Computed values

formula  space group  system  theory  remark  lattice thermal conductivity at 300 K (with only the defect's force-constant change) [W/(m K)]
4H-SiC  P6_3mc, hexagonal  substitutional Er on the Si site, 4H polytype, quasi-cubic (k) Si site, charge +1, 2 unpaired electrons, no free-carrier scattering, 1e20 defects/cm³, averaged over directions  PBEsol (partly with r2SCAN force constants) + T-matrix and Boltzmann transport  the same calculation in r2SCAN missed its lab check on dopants that give free carriers; the defect's scattering is probably a little low; leaves out scattering by the defect's spin or reorientation; rough, as its electronic state depends on the k-points; sensitive to a small gap between the defect's levels  160